Computed values

LiPtRhO4 (space group Imma) by a fit to the RPA's screening (on r2SCAN's bands) → inverse screening length 1.39 Å⁻¹
MgNiIn4Al4F30 (space group #2) by a fit to the RPA's screening (on r2SCAN's bands) → inverse screening length 1.42 Å⁻¹
NaLiBe3O4 (space group #2) by a fit to the RPA's screening (on r2SCAN's bands) → inverse screening length 1.45 Å⁻¹
Mg2Hg8SeS9 (space group #1) by a fit to the RPA's screening (on r2SCAN's bands) → inverse screening length 1.25 Å⁻¹
Cd3I5 (space group #156) by a fit to the RPA's screening (on r2SCAN's bands) → inverse screening length 1.17 Å⁻¹
CdGeN2 (space group #33) by a fit to the RPA's screening (on r2SCAN's bands) → inverse screening length 1.39 Å⁻¹
alpha-Mg2P2O7 (space group P21/c) by a fit to the RPA's screening (on r2SCAN's bands) → inverse screening length 1.45 Å⁻¹
Ba3V2O8 (space group #166) by a fit to the RPA's screening (on r2SCAN's bands) → inverse screening length 1.38 Å⁻¹
Cs2BaCaH6 (space group #225) by a fit to the RPA's screening (on r2SCAN's bands) → inverse screening length 1.15 Å⁻¹
HfSn2S6 (space group P-31m) by a fit to the RPA's screening (on r2SCAN's bands) → inverse screening length 1.27 Å⁻¹
Cs2Cd3S4 (space group Ccce) by a fit to the RPA's screening (on r2SCAN's bands) → inverse screening length 1.22 Å⁻¹
LiCuAlBS4 (space group Pc) by a fit to the RPA's screening (on r2SCAN's bands) → inverse screening length 1.29 Å⁻¹
W3SeF16 (space group #2) by a fit to the RPA's screening (on r2SCAN's bands) → inverse screening length 1.32 Å⁻¹
Li2PbGeS3 (space group R3m) by a fit to the RPA's screening (on r2SCAN's bands) → inverse screening length 1.20 Å⁻¹
Li2HgSiO4 (space group #62) by a fit to the RPA's screening (on r2SCAN's bands) → inverse screening length 1.35 Å⁻¹
CdBe4Te5 (space group #31) by a fit to the RPA's screening (on r2SCAN's bands) → inverse screening length 1.20 Å⁻¹
Na6SeS5 (space group #157) by a fit to the RPA's screening (on r2SCAN's bands) → inverse screening length 1.16 Å⁻¹
LiSrGaN2 (space group #14) by a fit to the RPA's screening (on r2SCAN's bands) → inverse screening length 1.34 Å⁻¹
AgTaF8 (space group Cmcm) by a fit to the RPA's screening (on r2SCAN's bands) → inverse screening length 1.35 Å⁻¹
Rb3NbTeS3 (space group #62) by a fit to the RPA's screening (on r2SCAN's bands) → inverse screening length 1.17 Å⁻¹
Mg3ZnIn8S16 (space group #10) by a fit to the RPA's screening (on r2SCAN's bands) → inverse screening length 1.25 Å⁻¹
GeSeS (space group #7) by a fit to the RPA's screening (on r2SCAN's bands) → inverse screening length 1.19 Å⁻¹
Si2AsH4 (space group #70) by a fit to the RPA's screening (on r2SCAN's bands) → inverse screening length 0.93 Å⁻¹
BeWO4 (space group #216) by a fit to the RPA's screening (on r2SCAN's bands) → inverse screening length 1.18 Å⁻¹